Computed values

When the B_Mg–B_Mg pair in periclase (MgO) (charge -1, spin 1/2, about C2v symmetry, nucleus: Mg with 6 O at 2.03 to 2.18 Å, 2.67 Å from the atom with the most spin, mean of 4 alike) is calculated with PBEsol on HSE06 geometries, the ²⁵Mg quadrupolar coupling constant CQ is 5.40 MHz and the Voronoi spin population of the atom is 0.004 electrons.